Calculated properties

| Crystal | Functional | Remark | Ru-C distance in the transition state (breaking bond) [Å] | Magnitude of the transition state's imaginary frequency (rigid slab) [cm-1] | Net Bader charge on the adsorbate in the transition state [e] | Zero-point correction to the forward barrier [eV] |
|---|---|---|---|---|---|---|
| surface reaction Ru(CH2CHCH2)2_ads → Ru(CH2CHCH2)_ads + CH2CHCH2_ads over Ru(0001) | rev-vdW-DF2 | the barrier may be far too high, as the path may not begin at the reactant's lowest pose | 2.59 | 53 | -0.36 | 0.00 |